{"formula": "wurtsalt ZrZnN₂", "xc": "HSE", "magnetic moment per atom [μ_B/atom]": 0.0}
{"formula": "SnY₂Se₅", "sg": "Pbam", "xc": "r2SCAN+rVV10", "magnetic moment per atom [μ_B/atom]": 0.0}
{"formula": "CsLiCl2", "sg": "P4/nmm", "xc": "r2SCAN+rVV10", "magnetic moment per atom [μ_B/atom]": 0.0}
{"formula": "SnCuNaSe₂", "sg": "P3m1", "xc": "HSE", "magnetic moment per atom [μ_B/atom]": 0.0}
{"formula": "FeCrCl4", "sg": "P21212", "xc": "r2SCAN+U+rVV10", "magnetic moment per atom [μ_B/atom]": 0.0}
{"formula": "AuCsO", "sg": "I4/mmm", "xc": "HSE06+D3", "magnetic moment per atom [μ_B/atom]": 0.0}
{"formula": "PtLa₂O₂", "sg": "I4/mmm", "xc": "HSE", "magnetic moment per atom [μ_B/atom]": 0.0}
{"formula": "NaBaAs", "sg": "Pnma", "xc": "r2SCAN+rVV10", "magnetic moment per atom [μ_B/atom]": 0.0}
{"formula": "W₂CuBiO₈", "sg": "P1̄", "xc": "GGA-PBE", "magnetic moment per atom [μ_B/atom]": 0.0}
{"formula": "RhCr", "sg": "Pmma", "xc": "r²SCAN", "magnetic moment per atom [μ_B/atom]": 0.0}
{"formula": "CoMg₃O₄", "sg": "I4/mmm", "xc": "r2SCAN+U", "magnetic moment per atom [μ_B/atom]": 0.0}
{"formula": "Rb3CuO2I", "sg": "Fmmm", "xc": "r2SCAN+rVV10", "magnetic moment per atom [μ_B/atom]": 0.0}